tetragonal Al3Cu3NbTa in #99, -1.5% biaxial strain in the (001) plane
functional: DFT-PBEsol
atomic volume: 14 Å³ per atom

cubic SnRhZrLi in #216
functional: SevenNet-l3i5 (machine-learned potential)
atomic volume: 17 Å³ per atom